| formula | space group | case | experiment | method | remark | result |
|---|---|---|---|---|---|---|
| bixbyite In2O3 | Ia-3 | - | optical gap = 3.75 eV (undoped) | HSE | - | theoretical maximum gap around the Fermi energy 2.590 eV; theoretical HOMO-LUMO energy gap ΔE<sub>HL</sub> 2.590 eV |
| Ca<sub>4</sub>GeSe<sub>5</sub> | I4 | Sn<sub>Ge</sub> defect, sublattice concentration 1/4 | - | HSE | - | theoretical maximum gap around the Fermi energy 2.508 eV; theoretical HOMO-LUMO energy gap ΔE<sub>HL</sub> 2.508 eV |
| Rb<sub>2</sub>CuBr<sub>3</sub> | Pnma | neutral Cu<sub>i</sub> defect, 48-atom supercell | - | HSE | - | theoretical maximum gap around the Fermi energy 2.317 eV; theoretical HOMO-LUMO energy gap ΔE<sub>HL</sub> 0.729 eV; cell spin magnetic moment 1 μ_B; largest local magnetic moment (spin contribution) 0.229 μ_B |
| cubic SnO<sub>2</sub> | Pa-3 | Ta<sub>Sn</sub> defect, sublattice concentration 1/8 | SnO2 (P42/mnm): band gap = 3.6 eV (n-type) | r²SCAN+SOC | - | theoretical maximum gap around the Fermi energy 1.862 eV; theoretical HOMO-LUMO energy gap ΔE<sub>HL</sub> 0.000 eV |
| YSc<sub>6</sub>InN<sub>8</sub> | P4/mmm | neutral V<sub>Sc</sub> defect (site 2 of 3), 32-atom supercell | - | HSE | doubtful: the moment doesn't fit the electron count, so bands are partly filled on this k-mesh | theoretical maximum gap around the Fermi energy 0.844 eV; theoretical HOMO-LUMO energy gap ΔE<sub>HL</sub> 0.000 eV; cell spin magnetic moment 1.75 μ_B; largest local magnetic moment (spin contribution) 0.297 μ_B |
| Y2C3N6 | C2/m | Ga substituting for C (site 1 of 2), 1 in 9 | - | HSE | - | theoretical maximum gap around the Fermi energy 2.972 eV; theoretical HOMO-LUMO energy gap ΔE<sub>HL</sub> 0.898 eV; cell spin magnetic moment 1 μ_B; largest local magnetic moment (spin contribution) 0.326 μ_B |
| CsInF<sub>3</sub> | R-3 | neutral V<sub>F</sub> defect, 30-atom supercell | - | HSE | - | theoretical maximum gap around the Fermi energy 2.050 eV; theoretical HOMO-LUMO energy gap ΔE<sub>HL</sub> 0.934 eV; cell spin magnetic moment 1 μ_B; largest local magnetic moment (spin contribution) 0.150 μ_B |
| Li<sub>3</sub>TaSSe<sub>3</sub> | R3m | - | - | r²SCAN+D3(BJ) | - | theoretical maximum gap around the Fermi energy 3.000 eV; theoretical HOMO-LUMO energy gap ΔE<sub>HL</sub> 3.000 eV |